DFT results

Calculations on Fe2PtPd in Pmmm with rSCAN yield a density of states N(E) averaged over approximately E_F ± 0.4 eV of 0.599 states/eV per atom, an electron spin polarization in an energy window around E_F of -54.44 % and a largest on-site spin moment of 3.156 Bohr magnetons.

Calculations on SrCaFe2O4 in P4/mmm (1 + 1 superlattice) with PBE yield a density of states N(E) averaged over approximately E_F ± 0.4 eV of 0.448 states/eV per atom, an electron spin polarization in an energy window around E_F of -57.28 % and a largest on-site spin moment of 2.630 Bohr magnetons.

With LAK, we obtain for Bi2Zn in I4/mmm a density of states N(E) averaged over approximately E_F ± 0.4 eV of 0.430 states/eV per atom.

With r2SCAN+rVV10, we obtain for TaNbC2 in P321 a density of states N(E) averaged over approximately E_F ± 0.4 eV of 0.506 states/eV per atom.